DFT results

According to MACE-MPA-0 (machine-learned potential), monoclinic Cu2 Fe2 Pt3 in C2/m, monoclinic has an arithmetic mean of the Voigt and Reuss shear moduli of 65.11 GPa, a Young's modulus E in the Hill approximation of 175.1 GPa, a Poisson's ratio (Voigt–Reuss–Hill average) of 0.345, a longitudinal sound velocity v_l (polycrystalline) of 4.394 km s⁻¹, a polycrystalline transverse sound velocity of 2.140 km s⁻¹ and a θ_D from the mean sound velocity of 298.8 K.

At the r²SCAN level, YScN2 in C2 (+2% biaxial strain in the (010) plane) shows an a-axis length of 5.894 Å, a unit cell dimension b of 9.911 Å, a lattice parameter c of 5.890 Å, a density of 4.976 g cm⁻³, an avg. NN distance r_NN of 2.309 Å and a distance from yttrium to the closest atom in its first coordination shell of 2.367 Å.

According to SevenNet-l3i5+D3(BJ) (machine-learned potential), cubic barium aluminum niobate in Fm-3m, cubic ((111) in-plane biaxial strain of -1%) has an atomic volume of 12.7 A^3/atom.

According to vdW-DF-C09, tetragonal Mo1 Ni8 V1 in P4/m, tetragonal (under uniaxial strain of -1.6% in the [100] direction) has a DOS within ~0.2 eV of E_F of 1.192 states/eV per atom.

At the PET-OMat-S (machine-learned potential) level, LaHgGa in P63/mmc shows an arithmetic mean of the Voigt and Reuss shear moduli of 29.72 GPa, a Young's modulus E in the Hill approximation of 75.59 GPa, a c11 of 113.3 GPa, a c12 of 37.55 GPa, a c13 of 41.17 GPa and a c33 of 57.27 GPa.

According to HSE06, tetragonal Ag1 Cd1 P1 S4 in I-4, tetragonal has a theoretical bandgap energy of 3.10 eV.

At the PBEsol level, cubic Ni4 Re1 Y1 in F-43m, cubic shows a theoretical bandgap energy of 0.00 eV.

According to PBEsol, orthorhombic Hg1 In1 La1 S3 in Cmcm, orthorhombic (under uniaxial strain of -1% in the [100] direction) has an electron effective mass m* of 0.43 m0.